DFT results

DFT-r2SCAN predicts that interstitial H diffusion in Nb4N3 (niobium nitride) (I4/mmm) ((001) in-plane diffusion, highest-lying saddle configuration, hydrogen neighboured by 1 N) has a minimum H-N distance of 1.04 Å, a separation of the hydrogen atom from the closest ideal H-neighboring nitrogen lattice site of 0.98 Å and a H hop length of 4.43 Å.